Within DFT-HSE06, Zn replacing Si in 3C-SiC [F-43m, no. 216] (3C polytype, q = -1, S = 1/2, near-C3v symmetry) is found to have a summed spin population Σρ(C) of 0.88 electrons, a summed spin population Σρ(Si) of 0.04 electrons and a summed spin population Σρ(Zn) of 0.07 electrons.